DFT results

Cd1 K4 Mg1 Sn2 (space group P-6m2, #187), (11-20) surface, 5.2 Å slab; DFT-PBEsol; calculated smallest direct gap 0.312 eV
Hf1 Ta5 W6 (space group Immm, #71); DFT-PBEsol (remark: without LO-TO splitting); highest zone-center phonon frequency 192 cm-1
Hf1 Mg2 Sc3 (space group P4/mmm, #123), neutral hafnium vacancy defect (Vac_Hf), 24 atoms/cell; DFT-r2SCAN; density of states within about 0.4 eV of the Fermi level 1.003 states/eV per atom
Ni6 Pt5 V1 (space group Immm, #71); PET-OMat-S (machine-learned potential); formation energy -0.18 eV/atom